LDA predicts that zinc-blende Sn0.5Ge0.5 (remark: doubtful: it includes the strain energy of another functional's geometry) has a formation energy from the elements of 0.05 eV atom⁻¹.
MS2 predicts that Rb2CdI2Cl2 in I4/mmm has a formation energy from the elements of -1.50 eV atom⁻¹.
PET-OMat-S (machine-learned potential) predicts that Sc2InGaAl2N6 in C2 has a formation energy from the elements of -0.93 eV atom⁻¹.
LDA gives palladium thiophosphate (Pd3P2S8) in P-3m1 a formation energy from the elements of -0.45 eV atom⁻¹.
PET-OMAD-S (machine-learned potential) gives Hf4NbC3N2 in Imm2 a formation energy from the elements of -1.36 eV atom⁻¹.
WC gives LaPtGe in I41md (remark: doubtful: it includes the strain energy of another functional's geometry) a formation energy from the elements of -1.08 eV atom⁻¹.
r2SCAN predicts that ZrTiSi4 in F222 (remark: doubtful: it includes the strain energy of another functional's geometry) has a formation energy from the elements of -0.49 eV atom⁻¹.
PET-MAD-S 1.6 (machine-learned potential) predicts that NbMoCN in P3m1 has a formation energy from the elements of -0.59 eV atom⁻¹.